Simulation summary

Within r²SCAN shifted to the HSE06 gap, Ca₃In₂(SeO₃)₆ (R-3c, No. 167) is found to have a refractive index at 589 nm (across c) of 1.88 and a refractive index at 589 nm (along c) of 1.77.